Within HSE06 ΔSCF on r2SCAN+rVV10 geometries, a surface Ga atom (bonded to 3 As, and to O of the adsorbate; 0.5 Å below the adsorbate-free surface's top heavy atom; one of 2 alike) beside intact adsorbed O2 on clean (110)-oriented GaAs surface (surface coverage 0.74 nm⁻²) (remark: its lab check passed, but had no case like this; its calibration, in a metal, may not carry over; a bond of the surface opens) is found to have a binding energy Eb of the gallium 2p3/2 level with respect to the vacuum level of the surface without adsorbates (calibrated to one measured line) of 1122.12 eV.